DFT results

Formula; Case; Method; Remark; Surface stress along the cell's 7.47 Å edge (positive if tensile) [N/m]; Surface stress perpendicular to the cell's 7.47 Å edge (positive if tensile) [N/m]; Magnitude of the shear surface stress along the cell's 7.47 Å edge [N/m]
freestanding (111)-oriented brookite (Pbca) TiO₂ film 4 cation layers thick; indexing cell 9.2 Å × 5.4 Å × 5.1 Å, H₂O uptake of 4 per 74 Å² per side; r2SCAN+rVV10; not checked against measurements; 0.09; 0.37; 0.07